Computed values

configuration 44021b of the (+1 H, −3 Mo) defect in ML MoS₂ / r²SCAN / relative energy (starting structure = 0): -2.96 eV
SiC: 4H-SiC with 3 C and 1 O added, and 2 Si removed, structure 603d1a / r²SCAN / relative energy (starting structure = 0): -1.84 eV
MoSe2: monolayer MoSe2 with 1 Mo, 1 Ti and 1 H added, structure db06d0 / PBEsol / relative energy (starting structure = 0): -0.81 eV
Si: the Si(001) surface with 1 B, 1 Cl and 2 H added, structure be9c77 / PBEsol / relative energy (starting structure = 0): -0.23 eV
InP: the InP(110) surface with 1 Cl, 1 S and 2 H added, structure 915f05 / PBEsol / relative energy (starting structure = 0): -0.61 eV
Ru: the Ru(0001) surface with 1 B and 2 C added, structure fc66db / PBEsol / relative energy (starting structure = 0): -1.63 eV
SiO2: α-quartz with 1 F, 2 Ge and 2 O added, and 2 Si removed, in charge state −1, structure f454bd / r²SCAN / relative energy (starting structure = 0): -3.21 eV
HfO2: monoclinic HfO2 with 1 F and 2 H added, and 1 O removed, in charge state +1, structure 4009b1 / PBEsol / relative energy (starting structure = 0): -0.38 eV